Calculated properties

Crystal	System	Theory	Remark	Direct multiphonon capture cross-section at 300 K (hole capture at charge +1) [cm²]	Direct multiphonon capture cross-section at 150 K (hole capture at charge +1) [cm²]	Direct multiphonon capture cross-section at 450 K (hole capture at charge +1) [cm²]	Direct multiphonon capture coefficient at 300 K (hole capture at charge +1) [cm³/s]	Activation energy of the capture cross-section near 300 K (hole capture at charge +1) [eV]
4H-CSi	Si_C–Fᵢ complex, on the quasi-cubic site of C, net spin 1 μB at charge +2 and 0 μB at charge +1, in a metastable form at charge +2	HSE06 + one-dimensional multiphonon theory	one charge is never the lowest (negative U); such values missed their lab check badly, and real capture can be far faster	1e-17	1.3e-18	2.7e-17	9.3e-11	0.07